Crystal & Case & Functional & Remark & O 1s binding energy shift in the initial-state approximation, relative to the O mean in the pristine film [eV] & O 1s BE shift (initial state only, same atom, defective minus pristine) [eV] \\
\hline
amorphous InGaZnO4 of low density (5.53 g/cm³) & O atom (bonded to 1 Ga and 2 Zn; 2.27 Å from the defect) at an O vacancy holding one H (charge +1; as H on metal; the missing O was bonded to 3 Ga and 1 Zn; nearest metals Ga at 2.1 Å, Zn at 2.2 Å, Ga at 2.4 Å, Ga at 2.5 Å and Ga at 3.1 Å) & r2SCAN & not checked against measurements; a learned potential made the glass; the structure isn't a minimum in HSE06; without the cell's charged background, about 0.2 eV higher per unit of positive charge; with the core hole its sign may differ & -0.50 & -0.14 \\